First-principles data

Crystal; Symmetry; Functional; Remark; Mixing enthalpy with respect to P4̄3m Cd₄Se₃S and P4̄3m Cd₄Te₃S [meV/atom]
Cd4TeSe2S; P-42m; RPBE; doubtful: it includes the strain energy of another functional's geometry; 7.943